According to r2SCAN, the potassium lithium cadmium selenide KLiCdSe2 (C2/m, no. 12) has an effective mass of electrons of 0.24 m0. At the mBJ level, GaAl4N5 (I4/m) (-1.5% uniaxial strain along [100]) shows an effective mass of electrons of 0.43 m0. At the PBEsol level, Zn3Al2S5Se (R3) (+3% biaxial strain in the (0001) plane, other dimensions held) shows an effective mass of electrons of 0.20 m0. At the rMGGAC level, Mg3Be2Se4Te (R3m) shows an effective mass of electrons of 0.40 m0. According to BEEF-vdW, In2AlGaSe6 (P1) (+1.5% uniaxial strain along [001]) has an effective mass of electrons of 0.17 m0. At the r2SCAN+D4 level, C10H15N3S8 (P1, no. 1) shows an effective mass of electrons of 3.10 m0. At the r2SCAN level, ordered In0.5Ga0.5S0.5Se0.5 (Pmn21, no. 31) (-1% isotropic strain within the (001) plane) shows an effective mass of electrons of 0.37 m0. At the GAM level, ScCsSe2O8 (P-3m1) shows an effective mass of electrons of 0.67 m0. According to vdW-DF-cx, the lanthanum yttrium lutetium oxide LaYLu2O6 (P4/mmm, no. 123) has an effective mass of electrons of 0.70 m0. At the PBEsol level, the yttrium iridium oxide Y6IrO12 (R-3, no. 148) (uniaxial strain ε = +4.5% along [0001]) (remark: doubtful) shows an effective mass of electrons of 1.77 m0. According to r2SCAN, Mg2CdZnSe4 (I-42m) has an effective mass of electrons of 0.17 m0. According to HLE16, ordered Ga0.8Al0.2As0.6Sb0.4 (Imm2, no. 44) (at 0.5 GPa) has an effective mass of electrons of 0.04 m0.